Computed values

Crystal  Symmetry  Theory  E_mix (ref. Li₃NbO₄ and Li₃TaO₄, both Pmn21) [meV atom⁻¹]
Li₆TaNbO₈  Pm, monoclinic  HSE06  0.009